crystal; space group; system; functional; remark; result
In3 Zr1 (100); I4/mmm; 10.6 Å film; MS-B86bl; -; electronic DOS in a window of about ±0.2 eV centered on the Fermi energy 0.717 states/eV per atom
zirconium diselenide (ZrSe2); C2/m; -; MACE-MPA-0 (machine-learned potential); -; formation enthalpy -1.21 eV per atom
Li1 Na1 O2 Zn1 (100); C2/m; 5.3 Å film; HSE06; -; theoretical band-gap energy 3.36 eV
Ag2SiSe3; P21/c; (010) surface, 6.9 Å film; r2SCAN; -; E_vac − E_CBM 3.84 eV
A15 tungsten; -; point defect Pd_W (12-fold site), 1 in 32; r2SCAN-L; -; electronic DOS in a window of about ±0.4 eV centered on the Fermi energy 0.477 states/eV per atom
O4 V1 W1 (100); P-42_1m; 9.4 Å film; HSE06; -; ionization potential 5.66 eV
N5 Nb1 Y4; I4; -; PET-OMat-S (machine-learned potential); -; mean atomic volume 13.7 Å³ per atom
Mn1 Ni3 Rh3 Ta1; Amm2; -; MACE-MPA-0 (machine-learned potential); -; bulk modulus B 218 GPa
In1 Pd1 Sr1 (10-10); P-62m; 13.0 Å film; r2SCAN; -; γ_surf 0.80 J/m²
F8 Mg1 Sr1 Zn2 (010); Cmmm; 10.6 Å film; HSE06; -; theoretical band-gap energy 6.60 eV
Ni4 P4 Ta5; P-1; point defect Al_Ni, 1 in 8; HSE06; -; substitution energy 0.93 eV
In2 N2 Sr1 (11-20); P6_3/mmc; 5.2 Å film; PBEsol; -; theoretical band-gap energy 0.00 eV
ordered CaLi4As1.5P0.5; Pm; -; CAM-B3LYP; doubtful: it includes the strain energy of another functional's geometry; mixing enthalpy with respect to R-3m CaLi4P2 and R-3m CaLi4As2 2.070 meV/atom
ordered Hg0.5Zn0.5S0.75Se0.25 (010); Cm; 6.0 Å film; r2SCAN+SOC; doubtful: it includes the strain energy of another functional's geometry; γ_surf 0.32 J/m²
Bi2 In2 Sn1; C2/m; -; MACE-MPA-0 (machine-learned potential); doubtful; bulk modulus B 40 GPa
At2 Zn1; I-42d; -; PBEsol; -; "theoretical maximum bandgap in the neighbourhood of the Fermi energy 1.665 eV; theoretical gap between the highest occupied and lowest unoccupied levels 1.665 eV"
Fr1 K2 Nb1 O4; I-42m; neutral point defect V_Fr, 32-atom cell; optPBE-vdW; -; "net μ_spin per cell 1 Bohr magnetons; largest local magnetic moment (spin contribution) 0.068 Bohr magnetons"
LaY4Al2; R-3m; (10-11) surface, 4.5 Å film; HSE06; -; electronic DOS in a window of about ±0.2 eV centered on the Fermi energy 1.027 states/eV per atom
Hf4Fe4Ir2Rh2Al3In; Fmm2; -; rev-vdW-DF2; -; theoretical band-gap energy 0.00 eV
C4 O3 Zr8; C2/m; neutral point defect H_i, 30-atom cell; r2SCAN; -; greatest distance moved by any host atom 0.028 Å
ordered Mg0.5Cd0.5S0.5Se0.5; Pm; neutral point defect V_Cd (next to 1 S and 3 Se), 32-atom cell, from the pure elements; MACE-MPA-0+D3(BJ) (machine-learned potential); -; defect formation enthalpy ΔHf 2.51 eV
Ag2 Cd1 Ge1 S4; Pmn2_1; point defect Mo_Ag, 1 in 8; r2SCAN; -; substitution energy 2.26 eV
fcc zirconium; -; point defect Hf_Zr, 1 in 27; PBEsol; -; electronic DOS in a window of about ±0.4 eV centered on the Fermi energy 1.396 states/eV per atom
Ba1 Pt2 Zn2; I4/mmm; -; PBEsol; -; "C33 132.1 GPa; C44 34.53 GPa; ν (Hill average) 0.372; longitudinal sound velocity vl (polycrystalline) 3.463 km s⁻¹; transverse sound velocity vt of the polycrystalline aggregate 1.561 km s⁻¹; Debye temperature (elastic) 192.0 K"
O6 U1 V2; P-31m; neutral point defect Vac_O, 27-atom cell; HSE06; -; "net μ_spin per cell 14 Bohr magnetons; largest local magnetic moment (spin contribution) 1.422 Bohr magnetons"
Ga4 Ni1 Pd3; R3; point defect Zn_Ga (next to 6 Ga, 1 Ni and 6 Pd), 6.25% Zn; HSE06; -; electronic DOS in a window of about ±0.4 eV centered on the Fermi energy 0.284 states/eV per atom
Al6 As1 P5; Cm; point defect S_P (site 2 of 3), 1 in 15; r2SCAN; doubtful; substitution energy 0.33 eV
Al3 Nb12 Ti1; Pmmm; neutral point defect Al_Nb (site 4 of 5), 32-atom cell, from the pure elements; r2SCAN+D3(BJ); -; defect formation enthalpy ΔHf -0.13 eV
Cu1 Ir4 La2 Si3; P-4m2; neutral point defect V_Ir (site 1 of 3), 30-atom cell, from the pure elements; PBEsol; -; defect formation enthalpy ΔHf 2.78 eV
Cd1 Zr1; P4/nmm; -; PET-OMAD-S (machine-learned potential); -; mean atomic volume 21.0 Å³ per atom
La2CuGa4Al3; C222; -; SG4; -; electronic DOS in a window of about ±0.4 eV centered on the Fermi energy 0.322 states/eV per atom
Mo5 Nb1 Pt2; P-4m2; -; r2SCAN; -; "ρ 12.64 g/cm^3; nearest-neighbor distance averaged over all atoms 2.576 Å; lattice parameter a 5.011 Å; unit-cell parameter c 5.037 Å; mean Mo–neighbor distance (14 nearest neighbors) 2.916 Å; mean Nb–neighbor distance (14 nearest neighbors) 2.922 Å"